First-principles data

At the r²SCAN, harmonic level, intermetallic YMgCu4 (F-43m) shows a r2SCAN wavenumber of the lowest Γ-point optical phonon (negative when imaginary) of 128 cm-1, a frequency of the top phonon branch at Γ at the r2SCAN level, ignoring LO-TO splitting of 256 cm-1, a lowest cell-doubling phonon frequency (r2SCAN, negative if imaginary) of 83 cm-1, a frequency of the most unstable phonon mode from r2SCAN (negative, or 0 if all modes are stable) of 0 cm-1, a highest frequency in the r²SCAN phonon dispersion of 256 cm-1 and an average phonon frequency (r2SCAN) of 160 cm-1.